Compound & Space group & System & Theory & Remark & Result \\
\hline
CuAl2AsSe2(100) & #119 & 5.9 Å thick layer & PBEsol+D3(BJ) & doubtful: it includes the strain energy of another functional's geometry & surface energy 0.98 J/m2 \\
Hf3ZnO & #63 & - & DFT-PBEsol & without LO-TO splitting & highest zone-center phonon 453 cm-1 \\
PtNi2Ga(100) & #119 & 3.7 Å thick layer & HISS & - & theoretical band gap 0.00 eV \\
Co2Ni & - & (001) film, about 10 Å thick ({100} on the underlying cubic axes), with Ru for the outermost Co & hybrid DFT (HSE06) & - & theoretical band gap 0.00 eV \\
LaScPt2Zn(100) & #119 & 6.1 Å thick layer & DFT (r2SCAN) & - & mean distance to the nearest neighbour 2.697 Å; distance between the film's outermost nuclei 4.079 Å; shortest distance between two atoms 2.565 Å \\
RbTlI2(10-10) & #166 & 5.8 Å thick layer & optB88-vdW & doubtful: it includes the strain energy of another functional's geometry & surface energy 0.26 J/m2 \\
SrRhAs & #198 & - & DFT (LDA) & - & theoretical band gap 0.00 eV \\
Cu3Si(111) & #221 & 10.4 Å thick layer & DFT-PBEsol & - & work function 4.90 eV \\
Mo2CoNi & #123 & neutral Co antisite on the Mo site, 32-atom supercell & GAM & - & density of states within about 0.4 eV of the Fermi level 0.954 states/eV per atom; spin polarisation near the Fermi level -1.18 %; net spin moment of the cell 8.855 μB; largest spin moment on one atom 1.705 μB \\
Ca6YSe8 & #225 & - & r2SCAN+D3(BJ)-ATM & - & density of states within about 0.4 eV of the Fermi level 0.392 states/eV per atom \\
MnFe2Ni2(110) & #123 & 6.9 Å thick layer & hybrid DFT (HSE06) & doubtful: it includes the strain energy of another functional's geometry & surface energy 1.71 J/m2 \\
LaIrIn2 & Cmcm & (001) surface, 8.1 Å film & DFT-PBEsol & - & surface energy 1.21 J/m2 \\
Ca2RuNiGe2 & #115 & Ir on the Ru site, sublattice concentration 1/4 & hybrid DFT (HSE06) & - & density of states within about 0.4 eV of the Fermi level 0.416 states/eV per atom \\
MgMoF6 & #148 & neutral Ar interstitial, 32-atom supercell & DFT-PBEsol & - & largest shift of a host atom 0.174 Å \\
Sr2BiSbV2O10 & #1 & - & DFT-PBEsol & - & energy of mixing from SrBiVO5 and SrSbVO5 in the P-1 structure -2.745 meV/atom; hole mass (harmonic mean over directions) 1.920 m_e \\
Mg8O2AsS5 & Cc & middle pair & DFT (r2SCAN) & doubtful & theoretical widest gap near the Fermi level 1.637 eV \\